Computed values

formula; space group; case; method; remark; result
bixbyite In2O3; No. 206; iron atom occupying an indium lattice site, charge +1, spin 2, on the In site with 6 O at a mean 2.19 Å, about C2 symmetry, nucleus: In with 6 O at 2.16 to 2.32 Å, 3.81 Å from the atom with the most spin, mean of 2 alike; PBEsol on HSE06 geometries; -; "quadrupole coupling eQVzz/h of ¹¹⁵In 178 MHz; net spin on the atom (in its Voronoi cell) 0.003 electrons"
ZnGaInO4; No. 10; tungsten atom occupying an indium lattice site next to a vacant gallium site, Ga and Zn ordered in rows, charge +1, spin 1/2, on the In site with 6 O at a mean 2.19 Å, about C1 symmetry, nucleus: In with 6 O at 2.14 to 2.21 Å, 4.85 Å from the atom with the most spin; HSE06; not fully relaxed; "quadrupole coupling eQVzz/h of ¹¹⁵In 207 MHz; field-gradient asymmetry η 0.28; net spin on the atom (in its Voronoi cell) 0.000 electrons"